Simulation summary

We ran r²SCAN + SOC on positive charge carriers (holes) in InO6RhSr3 [R-3c] and found that its Seebeck coefficient at 900 K (doping 1e+18 per cm³) is 819 μV/K, its Seebeck coefficient at 900 K (doping 1e+19 per cm³) is 621 μV/K, its Seebeck coefficient at 900 K (doping 1e+20 per cm³) is 422 μV/K and its Seebeck coefficient at 900 K (doping 1e+21 per cm³) is 223 μV/K.
When holes in AgIn3P2Se2 [P-4m2] is calculated with r²SCAN + SOC (remark: The undoped crystal's own electrons and holes change the coefficient by 10 μV/K or more up to 10¹⁸ per cm³ at 600 K and up to 10¹⁹ at 900 K, and the second set's often at heavier doping and lower temperature too. Those values, of which some even have their sign reversed, hang on the gap, and on giving electrons and holes the same relaxation time. r2SCAN usually makes a gap too narrow. HSE06 gives these bands a gap of 0.92 eV), the Seebeck coefficient at 900 K (doping 1e+18 per cm³) is -156 μV/K, the Seebeck coefficient at 900 K (doping 1e+19 per cm³) is 289 μV/K, the Seebeck coefficient at 900 K (doping 1e+20 per cm³) is 334 μV/K and the Seebeck coefficient at 900 K (doping 1e+21 per cm³) is 153 μV/K.
When electrons in SbS [P-3m1] is calculated with HSE06 + SOC, the Seebeck coefficient at 900 K (doping 1e+18 per cm³) is -18 μV/K, the Seebeck coefficient at 900 K (doping 1e+19 per cm³) is -23 μV/K and the Seebeck coefficient at 900 K (doping 1e+20 per cm³) is -54 μV/K.
We ran HSE06 + SOC on holes in Ba2SrMoO6 [I4/m] and found that its Seebeck coefficient at 900 K (doping 1e+18 per cm³) is 883 μV/K, its Seebeck coefficient at 900 K (doping 1e+19 per cm³) is 685 μV/K, its Seebeck coefficient at 900 K (doping 1e+20 per cm³) is 487 μV/K and its Seebeck coefficient at 900 K (doping 1e+21 per cm³) is 289 μV/K.
We ran HSE06 + SOC on holes in Ga2AlTe3 [C2/m] and found that its Seebeck coefficient at 900 K (doping 1e+18 per cm³) is 629 μV/K, its Seebeck coefficient at 900 K (doping 1e+19 per cm³) is 431 μV/K, its Seebeck coefficient at 900 K (doping 1e+20 per cm³) is 237 μV/K and its Seebeck coefficient at 900 K (doping 1e+21 per cm³) is 82 μV/K.
When positive charge carriers (holes) in CdO6Sr2W [P21/c] is calculated with r²SCAN + SOC, the Seebeck coefficient at 900 K (doping 1e+18 per cm³) is 853 μV/K, the Seebeck coefficient at 900 K (doping 1e+19 per cm³) is 655 μV/K, the Seebeck coefficient at 900 K (doping 1e+20 per cm³) is 456 μV/K and the Seebeck coefficient at 900 K (doping 1e+21 per cm³) is 259 μV/K.
When electrons in SrGa2(P2O7)2 [P-1] is calculated with r²SCAN + SOC, the Seebeck coefficient at 900 K (doping 1e+18 per cm³) is -549 μV/K, the Seebeck coefficient at 900 K (doping 1e+19 per cm³) is -352 μV/K and the Seebeck coefficient at 900 K (doping 1e+20 per cm³) is -168 μV/K.
We ran r²SCAN + SOC on conduction electrons in Cd(C4H3N2Cl)2(SCN)2 [P-1] and found that its Seebeck coefficient at 900 K (doping 1e+18 per cm³) is -749 μV/K, its Seebeck coefficient at 900 K (doping 1e+19 per cm³) is -551 μV/K, its Seebeck coefficient at 900 K (doping 1e+20 per cm³) is -353 μV/K and its Seebeck coefficient at 900 K (doping 1e+21 per cm³) is -157 μV/K.
We ran HSE06 + SOC on positive charge carriers (holes) in HgO3V [P-1] and found that its Seebeck coefficient at 900 K (doping 1e+18 per cm³) is 694 μV/K, its Seebeck coefficient at 900 K (doping 1e+19 per cm³) is 495 μV/K, its Seebeck coefficient at 900 K (doping 1e+20 per cm³) is 297 μV/K and its Seebeck coefficient at 900 K (doping 1e+21 per cm³) is 108 μV/K.
We ran HSE06 + SOC on positive charge carriers (holes) in HgTe3Zn2 [Cc] and found that its Seebeck coefficient at 900 K (doping 1e+18 per cm³) is 597 μV/K, its Seebeck coefficient at 900 K (doping 1e+19 per cm³) is 401 μV/K, its Seebeck coefficient at 900 K (doping 1e+20 per cm³) is 213 μV/K and its Seebeck coefficient at 900 K (doping 1e+21 per cm³) is 74 μV/K.
We ran HSE06 + SOC on holes in hexagonal WO3 [P6/mmm] and found that its Seebeck coefficient at 900 K (doping 1e+18 per cm³) is 813 μV/K, its Seebeck coefficient at 900 K (doping 1e+19 per cm³) is 615 μV/K, its Seebeck coefficient at 900 K (doping 1e+20 per cm³) is 417 μV/K and its Seebeck coefficient at 900 K (doping 1e+21 per cm³) is 219 μV/K.
We ran HSE06 + SOC on conduction electrons in rock-salt scandium monophosphide [Fm-3m] and found that its Seebeck coefficient at 900 K (doping 1e+18 per cm³) is -13 μV/K, its Seebeck coefficient at 900 K (doping 1e+19 per cm³) is -13 μV/K, its Seebeck coefficient at 900 K (doping 1e+20 per cm³) is -14 μV/K and its Seebeck coefficient at 900 K (doping 1e+21 per cm³) is -22 μV/K.
When conduction electrons in praseodymium oxide iodide [P4/nmm] is calculated with r²SCAN + SOC, the Seebeck coefficient at 900 K (doping 1e+18 per cm³) is -776 μV/K, the Seebeck coefficient at 900 K (doping 1e+19 per cm³) is -578 μV/K, the Seebeck coefficient at 900 K (doping 1e+20 per cm³) is -380 μV/K and the Seebeck coefficient at 900 K (doping 1e+21 per cm³) is -188 μV/K.
When conduction electrons in S4Se2W3 [P3m1] is calculated with HSE06 + SOC, the Seebeck coefficient at 900 K (doping 1e+18 per cm³) is -626 μV/K, the Seebeck coefficient at 900 K (doping 1e+19 per cm³) is -445 μV/K, the Seebeck coefficient at 900 K (doping 1e+20 per cm³) is -252 μV/K and the Seebeck coefficient at 900 K (doping 1e+21 per cm³) is -107 μV/K.
When electrons in Cd3ZnTe4 [I-42m] is calculated with r²SCAN + SOC, the Seebeck coefficient at 900 K (doping 1e+18 per cm³) is -348 μV/K and the Seebeck coefficient at 900 K (doping 1e+19 per cm³) is -169 μV/K.
We ran r²SCAN + SOC on positive charge carriers (holes) in Ag2BaS3SnTe [P1] (remark: The undoped crystal's own electrons and holes change the coefficient by 10 μV/K or more up to 10¹⁸ per cm³ at 900 K, and the second set's often at heavier doping and lower temperature too. Those values hang on the gap, and on giving electrons and holes the same relaxation time. r2SCAN usually makes a gap too narrow. HSE06 gives these bands a gap of 1.31 eV) and found that its Seebeck coefficient at 900 K (doping 1e+18 per cm³) is 466 μV/K, its Seebeck coefficient at 900 K (doping 1e+19 per cm³) is 356 μV/K and its Seebeck coefficient at 900 K (doping 1e+20 per cm³) is 174 μV/K.